{"formula": "Mo2Se3Te", "sg": "P3m1", "case": "-1.2% biaxial strain in the (0001) plane", "xc": "PBE+D2", "electron effective mass [m_e]": 0.48}
{"formula": "cuprous selenide", "sg": "Pn-3m", "case": "at 3 GPa", "xc": "DFT-PBEsol", "electron effective mass [m_e]": 0.24}
{"formula": "Cs2AgGaCl6", "sg": "P-3m1", "case": "+0.8% uniaxial strain along [0001]", "xc": "PBE+D3(BJ)", "electron effective mass [m_e]": 0.70}
{"formula": "AlNbO4", "sg": "P-4m2", "xc": "DFT-PBEsol", "remark": "doubtful", "electron effective mass [m_e]": 0.66}
{"formula": "zinc pyroarsenate", "sg": "C2/m", "case": "on the lattice of Zn2V2O7", "xc": "DFT (LDA)", "electron effective mass [m_e]": 0.28}
{"formula": "zirconium germanate", "sg": "I4_1/a", "xc": "revPBE", "electron effective mass [m_e]": 0.77}
{"formula": "ScAl2N3", "sg": "Cm", "case": "on the lattice of GaAl2N3", "xc": "DFT-PBE", "remark": "doubtful", "electron effective mass [m_e]": 1.61}
{"formula": "1T-HfSe2", "sg": "P-3m1", "xc": "vdW-DF2", "electron effective mass [m_e]": 0.59}
{"formula": "LaYHf2O7", "sg": "Imma", "case": "+1% biaxial strain in the (100) plane", "xc": "DFT-r2SCAN", "electron effective mass [m_e]": 0.71}
{"formula": "WMoS3Se", "case": "sheet, +1.6% uniaxial strain in its plane, at right angles to a shortest lattice vector, other dimensions held", "xc": "DFT (LDA)", "electron effective mass [m_e]": 0.37}
{"formula": "BiAlO3", "sg": "R3m", "case": "at 7.5 GPa", "xc": "PBEsol+D3(BJ)", "electron effective mass [m_e]": 0.26}
{"formula": "Ga6AlP3As4", "sg": "R3m", "case": "-3% uniaxial strain along [11-20]", "xc": "DFT-PBEsol", "remark": "doubtful", "electron effective mass [m_e]": 0.25}
{"formula": "SrPbZrTiO6", "sg": "Pmm2", "xc": "DFT-PBEsol", "remark": "doubtful", "electron effective mass [m_e]": 0.75}
{"formula": "Y2InGaO6", "sg": "R3", "case": "at 16 GPa", "xc": "WC", "electron effective mass [m_e]": 0.36}
{"formula": "Li2AsPS6", "sg": "Cm", "xc": "DFT-r2SCAN", "electron effective mass [m_e]": 2.39}
{"formula": "Hg3S2Se", "sg": "P3m1", "xc": "mBJ", "electron effective mass [m_e]": 0.05}